First-principles data

Compound	Space group	System	Theory	Result
intermetallic TaPd	P4/nmm, no. 129	(001) biaxial strain, ε = +1.5%	HSE06	density of states within about 0.2 eV of the Fermi level 0.357 states/eV per atom; mean Fermi velocity 6.083 10⁵ m/s; energy relative to the unstrained cell 7.171 meV/atom; mean in-plane stress, positive in tension 4.501 GPa
intermetallic CaLaAuNi	Amm2, no. 38	-	r2SCAN	density of states within about 0.2 eV of the Fermi level 0.692 states/eV per atom; mean Fermi velocity 3.914 10⁵ m/s